Simulation summary

At the rev-vdW-DF2 level, subsurface interstitial Cl under the Rh(110) surface (1.6 Cl atoms/nm², most stable site 2.15 to 4.3 Å deep) (remark: metastable, as a structure with a displaced host atom lies over 1 eV lower) shows a max. host atom displacement of 0.41 Å and a host-lattice strain energy of 2.92 eV. According to PBEsol, monoclinic Hf₀.₅Zr₀.₅O₂, space group P21/c, with Sc on 9.38% and P on 9.38% of cation sites (no applied stress, one SQS realization with cell contents Hf₁₃Zr₁₃Sc₃P₃O₆₄) (remark: not checked against measurements) has a pseudocubic short-axis length of 5.130 Å, an intermediate edge length of the pseudocubic cell of 5.190 Å and a longest edge of the pseudocubic cell of 5.350 Å. At the r2SCAN+rVV10 level, an unsupported (112̄0) slab of corundum-type α-Al₂O₃ (space group R3̄c) containing 6 cation layers ((a, b, c) = (4.8, 4.8, 13.0) Å for indexing, 2:1 Cl-for-O exchange on both faces, 1 O replaced per face per 36 Å² cell) (remark: not checked against measurements; the k-mesh can miss a band edge) shows a depth of the bulk conduction band minimum below the mean vacuum level of the two faces of 1.15 eV. According to RPBE//rev-vdW-DF2, the elementary step AlH(CH₃)₂* → Al(CH₃)₂* + H* on RhAl(110) (Al/Rh termination, CH₂CHCH₂ precoverage 3.0 nm⁻²) (cell cross-section 1.01 nm^2) (remark: this method puts whole depositions too far uphill) has a reaction energy with each species adsorbed separately of -0.18 eV. According to RPBE on rescaled r2SCAN geometries, a free-standing 0.42 nm diameter [10-10] nanowire of Ti (P63/mmc) (4 atoms per repeat, 300 K, current along the wire) (remark: not checked against measurements) has a ballistic conductance of 3.99 G₀, an area-specific ballistic conductance G_bal/A of 2.22 ×10¹⁵ S/m², a ballistic conductance per unit area normalised by its bulk value of 3.70, a σ/σ_bulk (same constant τ) of 4.29 and a percentage of ballistic conductance carried by majority-spin electrons of 50 %. At the PBEsol on r2SCAN geometries level, substitutional silver on an titanium site in a-TiB₂ (unweighted average over sites) (remark: not checked against measurements; a learned potential made the glass; some hops differ from the host atom's; sites were chosen for an easy hop of the host's atom) shows a vacancy binding energy, Eb, with a neighbouring Ti vacancy (positive if attractive) of 0.14 eV and a relative activation energy for vacancy hopping vs Ti (barrier difference less binding) of -1.12 eV. At the r2SCAN ΔSCF on r2SCAN+rVV10 geometries level, a C atom (in a molecule with no bond to the surface; bonded to 2 H, C and S; one of 2 alike) of intact adsorbed Et2S on silanol-terminated SiO₂ (α-cristobalite, (101) face) with 4.9 single ≡Si–OH sites per nm² (adsorbate coverage of 0.61 per nm²) (remark: its lab check passed, but had no case like this) shows a BE(C 1s) relative to E_vac of the surface prior to adsorption (single-line experimental calibration) of 290.75 eV. At the LDA level, antipolar orthorhombic (Pbca) ZrO2 with Sr on 6.25% of the cation sites and compensating vacancies on 3.12% of the O sites (clamped to the polar phase's (001) plane at -2% biaxial strain, in its own lowest orientation, one quasi-random Zr30Sr2O62 cell) (remark: not checked against measurements) shows a pseudocubic short-axis length of 4.921 Å, an intermediate edge length of the pseudocubic cell of 5.129 Å and a longest edge of the pseudocubic cell of 5.233 Å. According to r2SCAN, interstitial nickel in monoclinic HfO₂ (spin-polarized, total moment 1 μB at charge state +3 and 0 μB at charge state +2) (remark: the host also self-traps holes; from an extrapolated curve; such barriers missed their lab check, and real ones can be far lower) has a classical hole capture barrier at charge +2 from the configuration coordinate diagram of 0.18 eV and a Marcus-theory energy barrier to hole capture, initial charge +2 of 0.19 eV. According to PBEsol with a finer k-mesh on r2SCAN+rVV10 geometries, a shorted capacitor of polar (Pca21) Hf0.5Zr0.5O2 (001) between Mo(110) electrodes (8 cation planes thick, ordered alloy, bcc Mo strained to fit the film, abrupt single-domain model, polarization counted from cubic fluorite, with Hf in place of all the outermost cations at its top interface, at the bottom electrode) (remark: the same calculation in r2SCAN+rVV10 missed its lab check; includes any change in the interface's bonding) has a change in electron Schottky barrier height on polarization reversal (P away from minus toward the electrode) of -0.06 eV. At the r2SCAN on r2SCAN+rVV10 geometries level, an N atom (in a molecule with no bond to the surface; bonded to 2 C and Si) of intact adsorbed trimethyl(pyrrolidino)silane on H_fcc/Ru(0001) at θ_H = 1 (adsorbate coverage of 0.99 per nm²) (remark: the hole is probably overscreened in this small cell) shows a QTAIM charge of N in the presence of the core hole, including the hole's charge of -1.30 e and a core-hole-induced increase in the adsorbate's Bader electron count (overestimates CT) of 0.24. According to TASK, Ga-vacancy defect near the interface of a pseudomorphically strained In₀.₅Ga₀.₅As epilayer on InP(001) (in In₀.₅Ga₀.₅As, 8.1 Å from interface 1, bonded to 4 As atoms) (remark: one site in one model; the defect moves or rebonds away from this site; not converged with the cell's size; the same calculation in HSE06 missed its lab check) has an effective Hubbard correlation energy U of the defect at charge +2 of -0.60 eV and an effective Hubbard correlation energy U of the defect at charge +1 of 1.50 eV. At the optB88-vdW//rev-vdW-DF2 level, the dissociation of adsorbed MoO₂Cl₂ into adsorbed MoO₂Cl and Cl on B-precovered Mo(321) (16.2 B atoms per nm²) (cell cross-section 1.11 nm^2) (remark: the same calculation in rev-vdW-DF2 missed its lab check on clean surfaces' barriers; it may split as it lands; the barrier may be far too high, as the path may not begin at the reactant's lowest pose; the search may have missed a lower arrangement of the layer) shows an ETS − EIS, with the adsorbed reactant as initial state of 0.64 eV. According to r2SCAN+rVV10 on rescaled rev-vdW-DF2 geometries, diffusion of subsurface F toward the Sc-terminated ScSi(010) surface (axes c < a < b, 5.2×10¹⁴ F atoms/cm² adlayer (3 per cell), weakest-bound atom, others on the surface, most stable site 2.15–4.3 Å deep → most stable site ≤ 2.15 Å deep) (remark: not checked against measurements; not the effective barrier, as the route passes a lower minimum that would trap the atom) has an ETS − EIS without zero-point energy of 1.99 eV. At the HISS level, the fluorine-on-oxygen substitutional defect in amorphous indium-gallium-zinc oxide (In:Ga:Zn molar ratio of 3:1:1) (on a threefold-coordinated O site with In neighbors at 2.06, 2.06 and 2.17 Å in the pristine host) (remark: a learned potential made the glass; not checked against measurements; one site in one model; one of its charges may have a lower form; it settled at another place or with other bonds; includes a lasting rearrangement of the glass) shows a (+/−) level's depth below the conduction band minimum of -0.34 eV. At the ωB97M-V with measured sublimation enthalpies and rev-vdW-DF2's formation energy of the solid level, the reaction Ni(dmap)2(g) + AlH3(N(CH3)3)(g) → NiAl(s) + 2 CH3N(CH3)CH2C(CH3)O(g) + N(CH3)3(g) + 5/2 H2(g) (dmap: 1-dimethylamino-2-propoxide) (remark: this method missed its lab check) shows a ΔHr at 298 K of -0.48 eV. At the rev-vdW-DF2 level, the band of the Si-H stretch of SiH bonded to three Si (one mode per cell) at the reacting site after the step BH3(g) → BH2* + H* (at neighbouring atoms of two dimers in one row (bare Si and bare Si)) on otherwise H-passivated Si(001)-(2×1) surface (supercell cross-section 2.4 nm²) (remark: the product may have lower forms) shows an average length of the stretching bonds of 1.499 Å. At the binary-encounter-Bethe (BEB) theory on G0W0 levels//ωB97X-D3(BJ) level, gaseous Co(CO)(NO)(PH3) (name: carbonyl(nitrosyl)(phosphine)cobalt) (remark: not checked against measurements; spin-contaminated) shows a total electron impact ionisation cross-section at 8 eV of 0.0536 Å², a total electron impact ionisation cross-section at 10 eV of 0.612 Å², a total electron impact ionisation cross-section at 12 eV of 1.27 Å², a total electron impact ionisation cross-section at 15 eV of 2.39 Å², a total electron impact ionisation cross-section at 20 eV of 5.28 Å² and a total electron impact ionisation cross-section at 30 eV of 9.79 Å². At the LAK on r2SCAN geometries level, an O atom (bonded to 1 Ga and 3 Zn; 1.93 Å from the defect) at an O vacancy (charge +2; the missing O was bonded to 1 Ga and 2 Zn; nearest metals Zn at 1.9 Å, Ga at 2.4 Å, Zn at 2.4 Å, Ga at 2.7 Å and Zn at 2.8 Å) in amorphous ternary oxide containing gallium and zinc in a mole ratio of 1 to 1 (remark: such values missed their lab check; a learned potential made the glass) shows a nuclear quadrupole coupling constant C_Q of ¹⁷O of 2.27 MHz. At the r2SCAN+rVV10//rev-vdW-DF2 level, an adsorbed I atom on the Si-terminated NbSi₂(101̄2) surface precovered with 7.8 CH₃/nm² (cell cross-section 1.53 nm^2) (remark: the same calculation in rev-vdW-DF2 missed its lab check on clean surfaces; the surface itself rearranges; may include a further rebuilding of the surface) shows an energy of adsorption (negative = exothermic) of -2.67 eV and a weakening of adsorption relative to the clean surface (positive if weaker) of 0.22 eV. At the r2SCAN-D4/SMD//B3LYP-D4 level, the aqueous cleavage of the Si-C bond of SiF3-CH=CH2 (a cluster model of a low-k film, as made or after a plasma) by acid hydrolysis with H3O⁺ (3 additional explicit H₂O, etchant at 1 mol L⁻¹, associative reaction path) (remark: this method missed its lab check; the change with temperature is unreliable; probably too high, as the hydronium must stay beside the bond) shows a common logarithm of the transition-state theory (TST) rate per bond per second in 1 molar etchant at 80 °C of -7.3 and a common logarithm of the transition-state theory (TST) rate per bond per second in 1 molar etchant at 160 °C of -5.5. At the HSE06 level, Ge on Al's site next to S on N's site in wurtzite AlN (P63mc) (in its lowest form at each charge) (remark: not checked against measurements) shows a CTL (0/-1) referenced to the valence band edge, cell volume changed hydrostatically by -1.5% of 5.331 eV, a CTL (0/-1) referenced to the valence band edge, cell volume changed hydrostatically by +1.5% of 5.157 eV, an ε(0/-1) − E_VBM at -2% biaxial (001) strain of 5.517 eV, an ε(0/-1) − E_VBM at +2% biaxial (001) strain of 4.909 eV, a Fermi level above EV at which the stable charge state changes between 0 and -1, for the lowest-energy defect orientation at -1% strain under uniaxial stress along [100] of 5.276 eV and a Fermi level above EV at which the stable charge state changes between 0 and -1, for the lowest-energy defect orientation at +1% strain under uniaxial stress along [100] of 5.175 eV. According to DLPNO-CCSD(T)/CBS//B3LYP-D4 plus ωB97M-V/SMD solvation, the hydrolysis of the Si-Si bond in SiF₃-SiH₂OH (a cluster model of silicon) in aqueous solution (extra explicit H2O: 3, medium: pure water, mechanism: associative) (remark: this method missed its lab check) has a product-complex free energy at 25 °C, referenced to the free reactants of -101.7 kJ mol⁻¹. According to r2SCAN+rVV10, a free-standing Hf₀.₅Zr₀.₅O₂ slab (parent phase: polar orthorhombic Pca21, orientation: (011), cation layers: 8) (polar axis c, Hf and Zr in alternate planes, with 1 × (O added as a peroxide) on each face per 37 Å² cell, faces named by its polarization as cut) (remark: not checked against measurements; the film left that phase as it relaxed, and what it became depends on the search; the bare film is only metastable) has a chemisorption energy per O from O₂ as a peroxo species on the bare film (negative when favoured) of -0.811 eV.